DFT results

crystal & space group & functional & result \\
\hline
C13H15BrNO5Re & P-1 & r2SCAN+rVV10 & Bader volume averaged over N sites 12.3 Å^3; Bader volume averaged over H sites 6.2 Å^3; Bader volume averaged over Re sites 14.1 Å^3; Bader volume averaged over C sites 9.7 Å^3; Bader volume averaged over O sites 16.9 Å^3; Bader volume averaged over Br sites 39.8 Å^3 \\
Ba2ZnSn & P21/m & r²SCAN & worst-axis resistivity scaling figure of merit ρ$_0$ × λ 346 ×10⁻¹⁶ Ω m² \\
C2H8B2F6LiNO & Cmcm & r2SCAN+rVV10 & Bader volume averaged over Li sites 2.9 Å^3; Bader volume averaged over B sites 1.1 Å^3; Bader volume averaged over C sites 9.1 Å^3; Bader volume averaged over O sites 16.1 Å^3; Bader volume averaged over N sites 9.1 Å^3; Bader volume averaged over H sites 5.2 Å^3 \\
Ba3CaTc2N6 & P-3m1 & r²SCAN & hole effective mass in the ab plane 1.5 m0; hole effective mass along [001] 13 m0 \\
Sc$_5$Ga$_2$Al & I4/mcm & r²SCAN & stiffness matrix element C$_{11}$ 142 GPa; stiffness matrix element C$_{12}$ 37.0 GPa; stiffness matrix element C$_{13}$ 55.6 GPa; stiffness matrix element C$_{33}$ 89.8 GPa; stiffness matrix element C$_{44}$ 60.6 GPa; stiffness matrix element C$_{66}$ 54.9 GPa \\
NiZnSi & P4/nmm & r²SCAN & ratio of absorption cross-section to particle volume for a small sphere suspended in water at wavelengths of 400 to 700 nm 20 μm²/μm³; ratio of absorption cross-section to particle volume for a small sphere suspended in water at wavelengths of 700 to 1350 nm 6.3 μm²/μm³ \\
ScPtSi$_2$ & Pnma & r²SCAN & electric field gradient V$_{zz}$ at Sc 1.96 ×10²¹ V/m²; EFG asymmetry (Sc) 0.54; magnitude of C$_Q$(Sc) 10.4 MHz; highest pure quadrupole resonance frequency of scandium 2.17 MHz \\
SrFe$_4$O$_8$ & P$\bar{1}$ & r2SCAN+U & average net Bader charge per Sr atom 1.70 e; average net Bader charge per Fe atom 1.92 e; average net Bader charge per O atom -1.17 e \\